{"formula": "CuNiS4", "sg": "No. 15", "case": "freestanding sheet, 1-layer slab", "xc": "rVV10", "E_f [eV per atom]": -0.14}
{"formula": "Hg3ZnPd4La2", "sg": "No. 21", "xc": "MACE-MPA-0 (machine-learned potential)", "E_f [eV per atom]": -0.52}
{"formula": "Sn3RuLa", "sg": "No. 107", "xc": "r2SCAN meta-GGA", "E_f [eV per atom]": -0.52}
{"formula": "V3Al2C", "sg": "P4132", "xc": "r²SCAN+D3(BJ)-ATM", "E_f [eV per atom]": -0.49}
{"formula": "WMoTi2Ge4Si4", "sg": "No. 21", "xc": "r2SCAN meta-GGA", "E_f [eV per atom]": -0.25}
{"formula": "Cu4La4S7O", "sg": "No. 160", "xc": "DFT (PBEsol)", "E_f [eV per atom]": -1.41}
{"formula": "Ti2HfC3", "sg": "No. 139", "xc": "DFT-LDA", "remark": "doubtful: it includes the strain energy of another functional's geometry", "E_f [eV per atom]": -0.95}
{"formula": "Bi4Sb2Se9", "sg": "No. 2", "xc": "TM", "remark": "doubtful: it includes the strain energy of another functional's geometry", "E_f [eV per atom]": -0.37}
{"formula": "Ir3Ru2NiBa3As6", "sg": "No. 22", "xc": "HSE06 hybrid DFT", "remark": "doubtful: it includes the strain energy of another functional's geometry", "E_f [eV per atom]": -0.80}
{"formula": "Al2Cs2P2S", "sg": "No. 12", "xc": "WC", "remark": "doubtful: it includes the strain energy of another functional's geometry", "E_f [eV per atom]": -0.83}
{"formula": "MgY2Zn4", "sg": "C2/m", "xc": "DFT-LDA", "remark": "doubtful: it includes the strain energy of another functional's geometry", "E_f [eV per atom]": -0.33}
{"formula": "Co4ZrGe6", "sg": "No. 121", "xc": "r2SCAN meta-GGA", "E_f [eV per atom]": -0.20}
{"formula": "Pd2Ge2S4TeSe", "sg": "No. 8", "xc": "rev-vdW-DF2", "E_f [eV per atom]": -0.35}
{"formula": "BiInRbCsI6", "sg": "No. 146", "xc": "HSE06 hybrid DFT", "E_f [eV per atom]": -1.07}
{"formula": "ZnCdMgO3", "sg": "No. 12", "xc": "r2SCAN meta-GGA", "E_f [eV per atom]": -1.86}
{"formula": "ZrWMo2S6Te2", "sg": "No. 8", "xc": "r2SCAN meta-GGA", "remark": "doubtful: it includes the strain energy of another functional's geometry", "E_f [eV per atom]": -0.87}